We ran PET-MAD-S 1.6 (machine-learned potential) on RhIrBa2Sb2F2 (P-4m2) and found that its formation energy per atom is -2.02 eV per atom.
We ran PBEsol+D3 on Ag2MgGeS4 (I-42m) (remark: doubtful: it includes the strain energy of another functional's geometry) and found that its formation energy per atom is -0.60 eV per atom.
When Sn2STe (P4/mmm) is calculated with RPA@r²SCAN, the formation energy per atom is -0.28 eV per atom.
We ran MS0 on Si5GeSn4 (R3m) (remark: doubtful: it includes the strain energy of another functional's geometry) and found that its formation energy per atom is 0.17 eV per atom.
When PbO2 (Pbcn) is measured, the formation enthalpy is -63.2 kcal/mol, or -0.914 eV/atom (α, 298 K). When α-PbO2 (Pbcn) is calculated with MACE-MPA-0 (machine-learned potential), the formation energy per atom is -0.99 eV per atom.
When TiFe2Cd (P4/mmm) is calculated with PBEsol (remark: doubtful), the formation energy per atom is 0.01 eV per atom.
We ran SCAN+rVV10 on Hf4Te3SeH4I4 (R3m) (remark: doubtful: it includes the strain energy of another functional's geometry) and found that its formation energy per atom is -0.94 eV per atom.
As measured, K2UO4 (I4/mmm) has a formation enthalpy of -2.8447 eV/atom (298 K). We ran SevenNet-0 (machine-learned potential) on potassium monouranate (I4/mmm) and found that its formation energy per atom is -2.72 eV per atom.
We ran LDA on RuIr3O8 (R-3) (remark: doubtful: it includes the strain energy of another functional's geometry) and found that its formation energy per atom is -1.29 eV per atom.
When Zn6SSe2Te3 (Amm2) is calculated with r²SCAN+rVV10+SOC (remark: doubtful: it includes the strain energy of another functional's geometry), the formation energy per atom is -0.66 eV per atom.
We ran vdW-DF-C09 on Re3VTe8 (R-3m) (remark: doubtful: it includes the strain energy of another functional's geometry) and found that its formation energy per atom is 0.20 eV per atom.
When C7F5N (Pc) is calculated with LDA (remark: doubtful: it includes the strain energy of another functional's geometry), the formation energy per atom is -0.51 eV per atom.
When Mg2SiS4 (P-3m1) is calculated with SCAN (remark: doubtful: it includes the strain energy of another functional's geometry), the formation energy per atom is -1.33 eV per atom.
Experiment gives ZnSiP2 (I-42d) a formation enthalpy of -123.9 kJ/mol. We ran r2SCAN on ZnSiP2 (Pna21) and found that its formation energy per atom is -0.39 eV per atom.
We ran rev-vdW-DF2 on NaH2I (P21/m) and found that its formation energy per atom is -0.74 eV per atom.
When ZnPd3 (Fm-3m) is calculated with RPA@r²SCAN, the formation energy per atom is -0.35 eV per atom.